Computed values

At the transition-state theory on r²SCAN+rVV10 level, the etch step (*O)3Si(OSi(CH3)3) + H2O(g) → (*O)2Si(OH)(OSi(CH3)3) + *OH (H2O breaking the Si-O back bond) on amorphous SiO2 bearing 2.1 trimethylsiloxy groups and 2.1 OH groups per nm² (at the Si that starts bonded to O at 1.59, O at 1.61, O at 1.65 and O at 1.65 Å, whose 1.65 Å bond breaks, 1.45 nm² cell) (remark: this method missed its lab check on barriers; one patch of a glass that a learned potential made; one site of one small amorphous model) shows a log₁₀ of the barrier-crossing rate (s⁻¹ per free site) from the gas phase at 25 °C and 1 Torr of -12.3, a log₁₀ of the barrier-crossing rate (s⁻¹ per free site) from the gas phase at 250 °C and 1 Torr of -6.4, a log₁₀ of the barrier-crossing rate (s⁻¹ per free site) from the gas phase at 600 °C and 1 Torr of -3.2, a log base 10 of the per-second reaction rate constant of the adsorbed species at 25 °C of -7.9, a log base 10 of the per-second reaction rate constant of the adsorbed species at 250 °C of 0.2 and a log base 10 of the per-second reaction rate constant of the adsorbed species at 600 °C of 4.3.